Simulation summary

crystal  system  functional  remark  ΔE per surface charge pair added by HCl uptake, vs. the bare slab (negative if favorable) [eV]
unsupported (101) nanosheet comprising 8 cationic layers of orthorhombic Pca21-ZrO2  c as polar axis, positive polar surface decorated with Cl⁻ and negative one with H⁺, areal density 1 per 37 Å² each  PBEsol on r²SCAN+rVV10 geometries  not checked against measurements; the bare film is only metastable  -3.344